DFT results

Calculations on RuBiCl in P3m1 with rev-vdW-DF2 yield a volume of 23.2 A^3/atom.
With MACE-MPA-0 (machine-learned potential), we obtain for Zn<sub>2</sub>MgS<sub>3</sub> in P3m1, no. 156 a volume of 21.2 A^3/atom.
With LDA, we obtain for HfSSe in P2/m, no. 10 a calculated minimum direct energy gap of 0.509 eV.
With PBE+U, we obtain for CrSrSi<sub>2</sub>O<sub>7</sub> in Cmcm, no. 63 a lattice constant a of 5.368 Å, a lattice parameter b of 14.81 Å and a length of lattice vector c of 7.112 Å.
With PBE, we obtain for NiRu<sub>2</sub>Ge<sub>2</sub>Si in P3m1, no. 156 (remark: doubtful: it includes the strain energy of another functional's geometry) a formation energy of -0.13 eV/atom.
With MACE-MPA-0 (machine-learned potential), we obtain for L12 Co<sub>3</sub>Nb a volume of 12.2 A^3/atom.
Calculations on SnGeSi<sub>2</sub>O<sub>8</sub> in Immm, no. 71 with LDA (VWN) yield a calculated minimum direct energy gap of 2.096 eV.
With PBE, we obtain for Cr<sub>2</sub>FeS<sub>2</sub>Se<sub>2</sub> in C2/m, no. 12 ((001)-plane biaxial strain: +1.6%, cell clamped out of plane) an electronic density of states near the Fermi level (within about 0.2 eV) of 0.536 states/eV per atom, a spin polarization near E<sub>F</sub> of 88.74 %, a maximum local spin moment of 3.070 μB, a strain-induced change in total energy of 3.278 meV atom⁻¹ and a half-trace of the in-plane stress tensor (compression negative) of 2.235 GPa.